First-principles data

formula, symmetry, case, functional, remark, bulk modulus [GPa], measured
hexagonal titanium sulfide TiS, No. 187, -, vdW-DF-cx, -, 152, -
orthorhombic intermetallic La4RuAg3, No. 25, -, GGA-PBEsol, -, 58, -
hexagonal intermetallic TaCu2Al, No. 194, -, PET-OMat-S (machine-learned potential), -, 160, -
K2NaAg3C6, C2/m, -, MACE-MPA-0 (machine-learned potential), -, 35, -
monoclinic ordered Zn0.5Cd0.5S2, No. 14, -, GGA-PBEsol, -, 75, -
spinel CdAl2O4, -, P = 4 GPa, WC, -, 200, -
NaCu2SbS4, I-42m, -, PET-MAD-S 1.6 (machine-learned potential), -, 56, -
Sr2ZnO2I2, C2/m, -, DFT-LDA, -, 46, -
rhombohedral intermetallic Mg4PdAg2, No. 166, -, PET-OMat-S (machine-learned potential), -, 57, -
tetragonal intermetallic FeCo5Zn2, No. 139, -, MACE-MPA-0 (machine-learned potential), -, 175, -
CaPdAgSi2, I-4m2, -, GGA-PBEsol, -, 106, -
Ca3Mg2Li2P4, P-3m1, -, MACE-MPA-0+D3(BJ) (machine-learned potential), -, 61, -
orthorhombic Ag2In4BiSbSe4, No. 21, -, GGA-PBEsol, -, 47, -
orthorhombic intermetallic TaCu3Al, No. 63, -, MACE-MPA-0 (machine-learned potential), doubtful: it relaxed to a cell whose proportions differ from the given one's by over 8%, 148, -
monoclinic As2S3, No. 11, -, SOGGA, -, 27, As2S3 (amorphous): bulk modulus = 13 GPa
Hf2RuPdP2, P-4m2, -, PET-OMat-S (machine-learned potential), -, 142, -